Simulation summary

compound; method; remark; Ea relative to separately adsorbed reactants [eV]
Al(CH₃) + H → Al + CH₄ (all species adsorbed on Mo(321)); rev-vdW-DF2; "this method missed its lab check; a lower path, on which other bonds change too, may exist"; 1.84